Si–Ge bond cleavage in SiH₂(OH)-Ge(SiH₃)₃ (a cluster model of SiGe) by F⁻ in aqueous solution, 3 extra explicit H2O, [etchant] = 1 M, associative pathway
functional: ωB97M-V/SMD//B3LYP-D4
remark: this method missed its lab check
relative Gibbs energy of the pre-reactive complex (25 °C, separated reactants as zero): 16.9 kJ mol⁻¹
Gibbs energy of activation Δ‡G for TS1 measured from the isolated reactants (formation of the Si-F bond, 25 °C): 35.4 kJ mol⁻¹
relative Gibbs energy of intermediate 1 (adduct, 25 °C, separated reactants = 0): 16.8 kJ mol⁻¹
Gibbs free energy of TS2 (Si–Ge bond cleavage) relative to the separated reactants at 25 °C: 44.0 kJ mol⁻¹
Gibbs free energy of the second intermediate (bond cleaved, new group on the central atom) relative to the separated reactants at 25 °C: -9.8 kJ mol⁻¹
Gibbs free energy of TS3 (H transfer) relative to the separated reactants at 25 °C: 15.3 kJ mol⁻¹

wurtzite zinc monoxide, Cu dopant on a Zn site, charge +1, spin 1, about C1 symmetry, nucleus: Cu with 4 O at 1.88 to 1.91 Å, part of the defect and with the most spin
functional: DD-PBE0 on HSE06 geometries
remark: transition-metal guests' couplings missed their lab check; much of the isotropic part may be the PAW potential's error; the orbital term is left out, and may be large
A_iso(⁶³Cu): -275 MHz

h-boron nitride, Fe dopant on a B site
functional: r²SCAN+rVV10
r_min(Fe–N), charge state q = 0: 1.83 angstrom
off-center distance of the Fe dopant, charge state 0: 1.08 angstrom
r_min(Fe–N), charge state q = -1: 1.87 angstrom
off-center distance of the Fe dopant, charge state -1: 1.27 angstrom
r_min(Fe–N), charge state q = -2: 1.92 angstrom
off-center distance of the Fe dopant, charge state -2: 1.46 angstrom

surface decomposition of HCHO* to HCO* + H* on the Si termination of NiSi₂(111)
functional: harmonic transition-state theory on r²SCAN+rVV10//rev-vdW-DF2
remark: the same calculation in rev-vdW-DF2 missed its lab check on barriers
log₁₀ of the forward rate constant kf (s⁻¹) at 200 °C: -0.2
log₁₀ of the forward rate constant kf (s⁻¹) at 300 °C: 2.1
log₁₀ of the forward rate constant kf (s⁻¹) at 400 °C: 3.7
log₁₀(k_−1/s⁻¹), reverse step, per site with θ = 1 for each reacting adsorbate, T = 300 °C: 5.7
log10 of the reactive sticking coefficient at 300 °C: -1.6

a-Ga₂O₃, Ga atom (neighbours O at 1.83, 1.88 and 1.88 Å; H at 1.52 Å; nearest metal Ga at 3.03 Å; 1.52 Å from the defect) at interstitial H (charge -1; as H on metal; nearest metals Ga at 1.5 Å, Ga at 2.9 Å, Ga at 2.9 Å, Ga at 3.0 Å and Ga at 3.0 Å)
functional: r²SCAN
remark: not checked against measurements; a learned potential made the glass; usually not the lowest form at this charge; includes a lasting rearrangement of the glass; without the cell's charged background, about 0.2 eV higher per unit of positive charge; with the core hole its sign may differ
Ga 1s binding energy shift in the initial-state approximation, relative to the Ga mean in the pristine film: -0.23 eV
change in the atom's initial-state Ga 1s binding energy on introducing the defect: -0.34 eV

aqueous-phase silicon–nitrogen bond scission by two HF in silicon nitride modeled as the SiF₃-NHSiH₃ cluster, with 3 extra water molecules treated explicitly, 1 mol L⁻¹ preassembled etchant, via an associative pathway
functional: ωB97M-V/SMD//B3LYP-D4
remark: this method missed its lab check; no saddle was found, so a constrained structure stands in for it
ΔG_TS4 relative to the sum of the isolated reactants (Si-N scission, T = 25 °C): -26.1 kJ mol⁻¹

α-cristobalite SiO2(101) with 4.9 single silanols per nm², reaction O-AlMe(OiPr)* + H → O-Al(OiPr)(CH2)* + H2 (hydrogen abstraction by a radical; following O-H* + AlMe2(OiPr) → O-AlMe(OiPr)* + CH4; the grafted Al is bonded to one O and one OH of the surface), 1.63 nm² cell
functional: ωB97M-V//r²SCAN+rVV10
remark: not checked against measurements
pre-reaction adsorption energy, negative when bound: 0.06 eV
ΔE_rxn from the separated reactants to the separated products: -0.06 eV
energy of the adsorbed products relative to the separated reactants, before desorption: -0.15 eV
ΔE_des of the gaseous product: 0.10 eV

zinc-blende Ge₀.₅Si₀.₅ (F4̄3m, No. 216), assuming an ordered atomic arrangement
functional: PBEsol (partly with r²SCAN force constants) + 3- and 4-phonon and isotope scattering
remark: not checked against measurements; the real, disordered material conducts heat much less well
mode-averaged phonon scattering rate at room temperature for a frequency of 0.5 THz: 0.72 ns⁻¹
mode-averaged phonon scattering rate at room temperature for a frequency of 1 THz: 2.0 ns⁻¹
mode-averaged phonon scattering rate at room temperature for a frequency of 1.5 THz: 2.8 ns⁻¹
mode-averaged phonon scattering rate at room temperature for a frequency of 2 THz: 7.5 ns⁻¹
mode-averaged phonon scattering rate at room temperature for a frequency of 3 THz: 34 ns⁻¹
mode-averaged phonon scattering rate at room temperature for a frequency of 4 THz: 35 ns⁻¹

Be-doped GaN in the planar-constrained layered hexagonal phase (12.5% cation substitution, compensating vacancies at 4.17% of N sites), zero stress, one Ga₄₂Be₆N₄₆ special quasirandom structure (SQS)
functional: r²SCAN
remark: not checked against measurements
cell length a: 3.274 angstrom
unit-cell parameter c: 4.738 angstrom

InGaZnO₄ quenched into the amorphous state at 3 K ps⁻¹, O atom (bonded to 1 In, 1 Ga and 2 Zn; to 1 In, 1 Ga and 1 Zn without the defect; 2.53 Å from the defect) at interstitial H (charge -1; as a hydroxyl; nearest metals Zn at 2.3 Å, Zn at 2.5 Å, In at 2.6 Å, In at 2.6 Å and Ga at 3.0 Å)
functional: r²SCAN
remark: not checked against measurements; a learned potential made the glass; it may ionize in a larger cell; metals trap two of the electrons, and in HSE06 such forms are almost never as stable as charge +1; without the cell's charged background, about 0.2 eV higher per unit of positive charge; with the core hole its sign may differ
O 1s binding energy shift in the initial-state approximation, relative to the O mean in the pristine film: 0.25 eV
change in the atom's initial-state O 1s binding energy on introducing the defect: 0.14 eV

Hf(CH3O)(MeCp)2(CH3)(NH2) adsorbed on Hf/N-terminated HfN(100)
functional: optB88-vdW//rev-vdW-DF2
remark: the same calculation in rev-vdW-DF2 missed its lab check; the program warned about an electronic state; some starts fell apart, so it may be short-lived
formation energy w.r.t. Hf(s) + CH₄(g) + H₂O(g) + NH₃(g) + H₂(g): 7.68 eV

charge-compensated Gd-doped tetragonal Hf₀.₅Zr₀.₅O₂ (P42/nmc) with Gd on 6.25% of cation sites and vacancies on 1.56% of O sites, epitaxial constraint: polar phase (001), biaxial strain +1%, orientation of lowest energy for this phase, 1 SQS, Hf₁₅Zr₁₅Gd₂O₆₃
functional: LDA
remark: the same calculation in r2SCAN+rVV10 missed its lab check; the tetragonal cell is distorted, and is tetragonal only on average
film energy relative to the polar orthorhombic phase (Pca2_1) film: 23.7 meV per formula unit

polar Pca2₁ Hf₀.₅Zr₀.₅O₂ with cation-site fractions of 6.25% Al and 6.25% Ta, no applied stress, Hf₁₄Zr₁₄Al₂Ta₂O₆₄ quasirandom supercell (one configuration), homogeneous reversal via polar-spacer layer interchange
functional: LDA
remark: not checked against measurements
relative energy of the reversed state (initial state = 0, dopants not redistributed): 9.5 meV per formula unit
spontaneous polarisation along c, taken as half the switched charge: 52.3 μC/cm²

pristine α-Al₂O₃(0001), ordered monolayer of the sulfonic acid C12H26O3S (R-SO3H → RSO3* + H*, R = dodecyl, H* on a surface anion), grafting density 3.41 molecules/nm², 2 per simulation cell
functional: rev-vdW-DF2
number of gauche defects in the tails: 0 per cell
⟨N_bonds⟩ (molecule–surface): 1.5 per molecule
mean bonding distance between oxygen in the molecule and aluminum in the surface: 1.84 angstrom

reactant complex of the gas-phase abstraction Rh(EtCp)(chd) + H → Rh(cyclo[C(CH2CH2)CHCHCHCH])(chd) + H2, doublet; chd: 1,3-cyclohexadiene
functional: PBE0-D3(BJ)//ωB97X-D3(BJ)
remark: not checked against measurements
enthalpy minus the summed enthalpies of the isolated reactants, all at 298 K: -108.6 kJ mol⁻¹

one Na atom on free-standing pristine monolayer 1H-WS2
functional: RPBE on r²SCAN+rVV10 geometries
remark: the same calculation in r2SCAN+rVV10 missed its lab check
binding strength at the deepest site, measured from the isolated atom (positive if bound): 0.41 eV
energy of the transition state for crossing the sheet, with the free atom as zero: 8.61 eV

TiN(111), with a full layer of O in the places of the next N, and H on one O in three, MoF6 adsorbed, 0.93 nm² cell
functional: rev-vdW-DF2//r²SCAN+rVV10
remark: not checked against measurements; includes a rearrangement of the surface
adsorption energy of the intact molecule, negative when bound: -1.44 eV

Yb-substituted wurtzite AlN (33.3% cation-site substitution), zero stress, one Al₃₂Yb₁₆N₄₈ special quasirandom structure (SQS)
functional: PBEsol
remark: not checked against measurements
cell length a: 3.329 angstrom
unit-cell parameter c: 5.114 angstrom

Nb(110) with subsurface interstitial C, 1.6 × 10¹⁴ C atoms/cm², most stable position in the 2.15–4.3 Å depth range
functional: BEEF-vdW on rescaled rev-vdW-DF2 geometries
remark: the same calculation in rev-vdW-DF2 missed its lab check on pure metals
absorption energy E_abs (C from gaseous CH₄ minus 2 H₂, negative values exothermic): 0.37 eV
energy referenced to carbon adsorbed on the surface: -0.06 eV

the gas-phase reaction Ir(MeCp)(CO)2 + H2 → IrH(CO)2 + MeCpH
functional: ωB97M-V//PBE0-D3(BJ)
remark: not checked against measurements
reaction enthalpy at 298 K: 210.8 kJ mol⁻¹
ΔG (298 K, 1 bar): 190 kJ mol⁻¹
ΔG (500 K, 1 bar): 175 kJ mol⁻¹
ΔG (700 K, 1 bar): 161 kJ mol⁻¹

interstitial Ti inside the layer in free-standing monolayer 2H-MoTe2
functional: HSE06
remark: such sites, shapes and spins missed their lab check
separation between the Ti atom and its closest neighbour, Mo, for q = -1: 2.59 angstrom
Bader charge of the Ti atom in charge state -1: 1.33 e
separation between the Ti atom and its closest neighbour, Mo, for q = -2: 2.64 angstrom
Bader charge of the Ti atom in charge state -2: 1.34 e

polar Pca2₁ HfO₂ with cation-site fractions of 12.5% Sc and 12.5% Nb, zero stress, one Hf₂₄Sc₄Nb₄O₆₄ SQS supercell, coherent switching path through the t-phase
functional: LDA
remark: not checked against measurements
activation barrier for ferroelectric switching: 74.5 meV per formula unit
relative energy of the reversed state (initial state = 0, dopants not redistributed): -0.8 meV per formula unit
spontaneous polarisation along c, taken as half the switched charge: 58.5 μC/cm²

cleavage of the Si-O bond in the hydrogen silsesquioxane model cluster SiH₃-OSiH₃ by aqueous HF, 3 extra explicit H2O, [etchant] = 1 M, associative pathway
functional: ωB97M-V/C-PCM//B3LYP-D4
remark: this method missed its lab check; in ωB97M-V/SMD it lies below a neighboring minimum, so is no barrier from that side
relative Gibbs free energy of TS1 (Si-F bond forming and 2 H transfers, 25 °C, separated reactants set to zero): 58.6 kJ mol⁻¹
G(TS2, 2 H transfers) − G(separated reactants) at 25 °C: 56.4 kJ mol⁻¹

dissociation of C₂F₅CN into CF₂CF₂CN and F in the gas phase, parent molecule: pentafluoropropionitrile
functional: PBE0-D3(BJ)//ωB97X-D3(BJ)
remark: not checked against measurements
bond cleavage energy at 0 K: 5.14 eV

FE PbTiO₃ (tetragonal, P4mm, (001) orientation) between the Ru-terminated faces of two RuAl(001) electrodes shorted together, 17 cation planes thick, ending in TiO2, CsCl-type RuAl strained to fit the film, abrupt single-domain model, at the interface that the polarization points toward
functional: r²SCAN+rVV10
remark: not checked against measurements; the electrode is strained by up to 8.0%
areal density of contacts between oxygen in the film and ruthenium in the electrode: 13.3 per nm²
minimum distance between O in the film and Ru in the electrode: 2.12 angstrom
mean contact distance d(O_film–Ru_electrode): 2.12 angstrom
areal density of contacts between titanium in the film and ruthenium in the electrode: 26.6 per nm²
minimum distance between Ti in the film and Ru in the electrode: 2.69 angstrom
mean contact distance d(Ti_film–Ru_electrode): 2.69 angstrom

disordered RuO₂ on Ru(0001) with an OH density of 3.8 nm⁻² (ruthenium native-oxide model), HfCl4 adsorbed on a full inhibitor layer of acetic acid (bound by AcOH + OH* → C2H3O2* + H2O; 3.8 per nm²), cell footprint 1.57 nm²
functional: transition-state theory on r²SCAN+rVV10
remark: not checked against measurements; one patch of a glass that a learned potential made; with estimated vibrations
Arrhenius activation energy Ea,des for desorption of the intact molecule, T = 250 °C: 2.02 eV
log10 of the prefactor of molecular desorption in s⁻¹ at 250 °C: 18.7
common logarithm of k_des in s⁻¹ for the molecularly adsorbed species leaving intact at 150 °C: -5.4
common logarithm of k_des in s⁻¹ for the molecularly adsorbed species leaving intact at 250 °C: -0.7
common logarithm of k_des in s⁻¹ for the molecularly adsorbed species leaving intact at 350 °C: 2.4

4H-carborundum, Fe dopant on a Si site, 4H polytype, charge 0, spin 2, on the hexagonal site of Si, about Cs symmetry, nucleus: Si with 4 C at 1.88 to 1.90 Å, 3.07 Å from the atom with the most spin, mean of 2 alike
functional: PBEsol on HSE06 geometries
remark: the isotropic part lacks core polarization
Fermi-contact hyperfine coupling a for silicon-29: -7.71 MHz
A_dip(²⁹Si) (A∥ = A_iso + 2A_dip): -0.66 MHz

gas-phase dipolar dissociation TeO₂(OH)₂ + e⁻ → TeO₂(OH)⁺ (rearranged) + OH⁻ + e⁻
functional: CCSD(T)//ωB97X-D3(BJ)
remark: not checked against measurements
thermochemical threshold Eth(0 K): 10.51 eV

P21/c ZrO₂ with 18.8% of the cations replaced by Y, charge-balanced by O vacancies at 4.69% site concentration, zero stress, one Zr₂₆Y₆O₆₁ special quasirandom structure (SQS)
functional: r²SCAN+rVV10
calculated density: 5.597 g/cc
ω_eff of the polar phonons: 337 1/cm

(OH + H)/Si(100)-(2×1) (one pair per dimer, all OH on one side of the row), surface O atom (bonded to H and Si, and to Al of the adsorbate; donating an H bond to O; 0.1 Å below the adsorbate-free surface's top heavy atom) beside intact adsorbed AlCl3, adsorbed at a surface density of 0.85 × 10¹⁴ per cm²
functional: HSE06 ΔSCF on r²SCAN+rVV10 geometries
remark: its lab check passed, but had no case like this
O 1s XPS peak position on a binding-energy scale zeroed at the adsorbate-free surface's vacuum level and calibrated with one measured line: 537.79 eV

the reaction Ir(MeCp)(chd)* → Ir(MeCp)* + chd* on Ir(111), chd: 1,3-cyclohexadiene
functional: r²SCAN+rVV10//rev-vdW-DF2
remark: this method puts whole depositions too far uphill
ΔEr (each adsorbed species calculated separately): -3.40 eV

P21/c ZrO₂ with 6.25% of the cations replaced by Gd, charge-balanced by O vacancies at 1.56% site concentration, epitaxial constraint: polar phase (001), biaxial strain -2%, orientation of lowest energy for this phase, 1 SQS, Zr₃₀Gd₂O₆₃
functional: r²SCAN+rVV10
mean Born dynamical charge of Gd: 3.98 e
mean Born dynamical charge of Zr: 5.28 e
mean Born dynamical charge of O: -2.64 e